Q: What does r2SCAN+rVV10 give for adsorbed AlCl3 on a hydroxylated α-Al2O3(0001) slab with 5.1 terminal OH and 5.1 bridging OH per square nanometre (coverage 0.73 per nm², intact) (remark: a bond of the surface opens)?
A: The shortest Cl-Al bond length between adsorbate and surface is 2.37 angstrom, the shortest Al-O bond length between adsorbate and surface is 1.86 angstrom and the largest Al-Cl bond length change upon adsorption is 0.312 angstrom.

Task: estimate the rev-vdW-DF2 result for Ni(CH3CH(CH2)CH3)(tmeda)Cl adsorbed on Al/Ni-terminated NiAl(110) (tmeda: tetramethylethylenediamine).
Answer: minimum adsorbate–surface Cl–Al distance 2.44 angstrom, intra-adsorbate Ni–C bond length 1.93 angstrom, longest carbon-carbon bond length in the adsorbate 1.54 angstrom, maximum Ni–N bond distance in the adsorbate 2.12 angstrom, maximum C–N bond distance in the adsorbate 1.50 angstrom and intra-adsorbate Ni–Cl bond length 2.19 angstrom

Task: estimate the rev-vdW-DF2 result for Al(CH3)2ClF/Al3Ti(110) (Al-terminated).
Answer: minimum adsorbate–surface Cl–Al distance 2.42 angstrom, minimum adsorbate–surface F–Al distance 1.86 angstrom, intra-adsorbate Al–C bond length 1.95 angstrom, intra-adsorbate Al–Cl bond length 2.32 angstrom and intra-adsorbate Al–F bond length 1.82 angstrom

Task: estimate the rev-vdW-DF2 result for Ta(CH3C(CH2)CH3)Cl4 adsorbed on Al-terminated Al3Ta(110) (remark: some starts fell apart, so it may be short-lived).
Answer: minimum adsorbate–surface Cl–Al distance 2.35 angstrom, maximum Ta–C bond distance in the adsorbate 2.22 angstrom, longest carbon-carbon bond length in the adsorbate 1.52 angstrom and maximum Ta–Cl bond distance in the adsorbate 2.52 angstrom

Task: estimate the rev-vdW-DF2 result for Al(CH3)2ClF adsorbed on Al-terminated γ-TiAl(110).
Answer: minimum adsorbate–surface Cl–Al distance 2.42 angstrom, minimum adsorbate–surface F–Al distance 1.85 angstrom, maximum Al–C bond distance in the adsorbate 1.96 angstrom, intra-adsorbate Al–Cl bond length 2.32 angstrom and intra-adsorbate Al–F bond length 1.82 angstrom